tetragonal CaPtGeSi2 (I4mm), (100) face, 8.5 Å film | r2SCAN+SOC | computed electronic band gap: 0.00 eV
PdF4, (100) surface slab, about 12 Å thick, with Br for the outermost F | HISS | computed electronic band gap: 1.42 eV